Compound & Symmetry & System & Method & Remark & Result \\
\hline
C18H12Lu2O14 & P-1 & O vacancy, site 2i at 0.36 0.55 0.33 & DD-RSH-CAM & further charges may be stable & ε(0/+2) − E_v 2.78 eV; E_c − ε(0/+2) 3.11 eV \\
tetragonal AsOYZn & P4/nmm & Zn vacancy (VZn) & DD-RSH-CAM & - & ε(-2/0) − E_v 0.22 eV; E_c − ε(-2/0) 1.64 eV \\
PtOF2 & Pca21 & F on O's site & HSE06 & - & ε(0/+1) − E_v 1.23 eV; E_c − ε(0/+1) 1.18 eV \\
haidingerite (CaHAsO4·H2O) & - & H vacancy (VH), on the 8d position, fractional coordinates 0.19, 0.24, 0.31 & r2SCAN+rVV10 with HSE06 band edges & - & ε(0/+1) − E_v 1.60 eV; E_c − ε(0/+1) 4.67 eV; ε(-1/0) − E_v 2.07 eV; E_c − ε(-1/0) 4.21 eV \\
tetragonal Ag2MgSiTe4 & I-42m & Mg-on-Si antisite defect (MgSi) & r2SCAN+rVV10 with HSE06 band edges & - & ε(-1/0) − E_v 0.18 eV; E_c − ε(-1/0) 1.24 eV; ε(-2/-1) − E_v 0.51 eV; E_c − ε(-2/-1) 0.91 eV \\
monoclinic BaGeS4Si & P2_1/m & Ga replacing Ge (GaGe) & r2SCAN+rVV10 with HSE06 band edges & - & ε(-1/+1) − E_v 1.68 eV; E_c − ε(-1/+1) 1.72 eV \\
2H-SnS2 & P-3m1 & F on S's site & DD-RSH-CAM & further charges may be stable & ε(-1/+1) − E_v 2.41 eV; E_c − ε(-1/+1) 0.38 eV \\
monoclinic As2O9Zn4 & P2_1/c & Zn vacancy (VZn), Wyckoff position 4e at (0.29, 0.74, 0.96) & HSE06 & - & ε(-2/-1) − E_v 1.49 eV; E_c − ε(-2/-1) 2.31 eV \\
monoclinic Ag2BaF6Pd & C2/m & O replacing F (OF), 8j, frac. coords. 0.08 0.26 0.37 & r2SCAN with HSE06 band edges & - & ε(0/+1) − E_v 0.88 eV; E_c − ε(0/+1) 2.41 eV; ε(-1/0) − E_v 1.78 eV; E_c − ε(-1/0) 1.51 eV \\
rhombohedral CdF6Sn & R-3 & Sn-on-Cd antisite defect (SnCd) & HSE06 & further charges may be stable & ε(0/+2) − E_v 4.08 eV; E_c − ε(0/+2) 2.18 eV \\
Li8Ta2O9 & P-1 & F on O's site, site 2i at 0.02 0.35 0.86 & r2SCAN with HSE06 band edges & further charges may be stable & ε(0/+1) − E_v 4.58 eV; E_c − ε(0/+1) 0.99 eV \\
rhombohedral Ga4HgSb4Te & R3m & C replacing Sb (CSb), at (0, 0, 0.85), Wyckoff 3a & r2SCAN+rVV10 with HSE06 band edges & - & ε(-1/0) − E_v 0.02 eV; E_c − ε(-1/0) 0.55 eV \\
NH4ScAs2O7 & P21/c & F on O's site, site 4e at 0.15 0.6 0.02 & r2SCAN with HSE06 band edges & The perfect crystal gains by a distortion that a defect or a carrier set off in another calculation, so it is probably unstable at 0 K, and these numbers are for the undistorted form & ε(-1/+1) − E_v 3.02 eV; E_c − ε(-1/+1) 2.88 eV \\
GaAl3Sb4 & P-43m & C on Sb's site & HSE06 & - & ε(-1/0) − E_v 0.04 eV; E_c − ε(-1/0) 1.08 eV \\
triclinic HInO4Se & P-1 & Zn replacing In (ZnIn), Wyck. 2i, x/a = 0.31, y/b = 0.69, z/c = 0.49 & r2SCAN with HSE06 band edges & further charges may be stable & ε(-1/0) − E_v 1.63 eV; E_c − ε(-1/0) 3.54 eV \\
orthorhombic La2O8S2Ta3 & Pnnm & Cl replacing O (ClO), Wyck. 8h, x/a = 0.06, y/b = 0.4, z/c = 0.26 & r2SCAN with HSE06 band edges & further charges may be stable & ε(0/+1) − E_v 1.05 eV; E_c − ε(0/+1) 0.75 eV \\